{"formula": "BaSrSi", "sg": "Pnma", "xc": "r2SCAN", "Pugh's ratio B/G": 1.92, "longitudinal elastic wave velocity (v_l) [km/s]": 3.23, "shear sound velocity [km/s]": 1.79, "Debye sound velocity v_D [km/s]": 1.99, "characteristic Debye temperature Θ [K]": 179, "minimum lattice thermal conductivity κ_min [W/mK]": 0.35}
{"formula": "SrCu4P3", "sg": "P4/mmm", "xc": "r2SCAN", "optical absorption per unit volume of a small spherical particle in water between 400 and 700 nm [μm²/μm³]": 9.3, "optical absorption per unit volume of a small spherical particle in water between 700 and 1350 nm [μm²/μm³]": 13}
{"formula": "C₄H₇LiO₂", "sg": "P2₁/c, no. 14", "xc": "r2SCAN with spin–orbit coupling", "SOC-induced valence-band spin splitting [meV]": 0.00, "valence-band spin-splitting constant [eV Å]": 0.00, "conduction-electron spin splitting [meV]": 0.00, "linear spin-splitting coefficient of the conduction band [eV Å]": 0.00}
{"formula": "Gd₂Ge₂O₇", "sg": "P4₁2₁2, no. 92", "xc": "HSE06", "calculated minimum direct band gap [eV]": 5.67}
{"formula": "AsSe", "sg": "P2₁2₁2₁, no. 19", "xc": "r2SCAN+rVV10 shifted to the HSE06 gap", "calculated onset energy in excess of the band gap E_g [eV]": 0.42, "optical absorption edge at 10 μm⁻¹ (direct transitions only) [eV]": 2.06, "direct absorption coefficient at 589 nm [per μm]": 13, "photovoltaic efficiency limit of a 0.5 μm film from direct optical transitions [%]": 20.6}
{"formula": "YMnAl₂", "sg": "Cmcm, no. 63", "xc": "r2SCAN", "logarithmic volume derivative of the magnetic moment": 0.66, "bulk modulus [GPa]": 78.4}
{"formula": "Pt₂Te₃", "sg": "R3̄c, no. 167", "xc": "r2SCAN+rVV10", "shortest Pt–Te bond length [angstrom]": 2.70}
{"formula": "Cs₂HfCl₅F", "sg": "I4mm, no. 107", "xc": "r2SCAN+rVV10", "electron mass m* in the basal (ab) plane [m₀]": 1.4}
{"formula": "HgWCl₄", "sg": "P1̄, no. 2", "xc": "r2SCAN+U+rVV10", "splitting between the top valence band and the next same-spin band [eV]": 0.05}
{"formula": "Hg4Br", "sg": "C2/m", "xc": "r2SCAN+rVV10", "color coordinate L*": 72, "CIE a*": 1, "b* coordinate in CIELAB colour space": -4, "C*": 5}
{"formula": "Ca₂LaSe₃", "sg": "Immm, no. 71", "xc": "r2SCAN+rVV10", "mean Bader atomic volume of calcium [Å3]": 14.0, "mean Bader atomic volume of lanthanum [Å3]": 22.9, "mean Bader atomic volume of selenium [Å3]": 36.1}
{"formula": "MgAs₂S₄", "sg": "C2/m, no. 12", "xc": "r2SCAN+rVV10", "V_zz(Mg) [×10²¹ V/m²]": 1.09, "η of the EFG at Mg": 0.23, "Mg quadrupolar coupling constant C_Q (absolute value) [MHz]": 5.23, "max. NQR freq. (Mg) [MHz]": 1.55, "V_zz(As) [×10²¹ V/m²]": -18.4, "η of the EFG at As": 0.23}
{"formula": "La₂Pd₅Pt", "sg": "Pbam, no. 55", "xc": "r2SCAN", "V_zz(La) [×10²¹ V/m²]": 1.25, "η of the EFG at La": 0.13, "La quadrupolar coupling constant C_Q (absolute value) [MHz]": 6.24, "max. NQR freq. (La) [MHz]": 1.33}
{"formula": "SrLa2P2N6", "sg": "P-1", "xc": "r2SCAN", "electron effective mass along a direction 18° from [111] [m₀]": 0.39, "electron effective mass along a direction 14° from [111̄] [m₀]": 0.75, "effective mass of electrons at an angle of 21° to the crystallographic b axis [m₀]": 1.3}
{"formula": "BaSrPdO₄", "sg": "I4mm, no. 107", "xc": "r2SCAN", "color coordinate L*": 49, "CIE a*": 22, "b* coordinate in CIELAB colour space": -5, "C*": 23}
{"formula": "Mo₄GaAlC₂", "sg": "P6̄m2, no. 187", "xc": "r2SCAN", "mean Bader effective charge Q_B of Mo [e]": 0.62, "mean Bader effective charge Q_B of Ga [e]": -0.22, "mean Bader effective charge Q_B of Al [e]": 0.65, "mean Bader effective charge Q_B of C [e]": -1.45}